Simulation summary

crystal & symmetry & system & theory & result \\
\hline
hexagonal Nb2TaCN2 & P-6m2, #187 & W replacing Nb (next to 3 C and 3 N), 1 in 16 & r2SCAN & mean density of states in a window of roughly ±0.4 eV centred on E_F 0.304 states/eV per atom \\
cubic MoBaO3 & - & La replacing Ba, 1 in 8 & r2SCAN & mean density of states in a window of roughly ±0.4 eV centred on E_F 0.405 states/eV per atom \\
cubic FeAlCa6O2 & Fm-3m, #225 & - & r2SCAN+SOC & mean density of states in a window of roughly ±0.4 eV centred on E_F 0.828 states/eV per atom; largest on-site spin moment 2.894 Bohr magnetons; largest absolute orbital contribution to an atom's magnetic moment 0.141 Bohr magnetons \\
trigonal Ti3ZrC2 & P-3m1, #164 & P replacing C (next to 6 Ti), 1 in 12 & PBEsol & mean density of states in a window of roughly ±0.4 eV centred on E_F 0.814 states/eV per atom \\